First-principles data

| formula | symmetry | method | result |
|---|---|---|---|
| triclinic SrYF5 | P-1 | PET-MAD-S 1.6 (machine-learned potential) | shear modulus (Hill average) 28.50 GPa; Young's modulus (Hill average) 72.38 GPa; Poisson's ratio (Hill average) 0.270; longitudinal speed of sound in a polycrystal 4.856 km/s; transverse speed of sound in a polycrystal 2.727 km/s; elastic Debye temperature 352.7 K |
| cubic ZrPtSn | F-43m | DFT (PBEsol) | shear modulus (Hill average) 69.01 GPa; Young's modulus (Hill average) 179.3 GPa; elastic constant C11 227.9 GPa; elastic constant C12 108.9 GPa; elastic constant C44 76.16 GPa |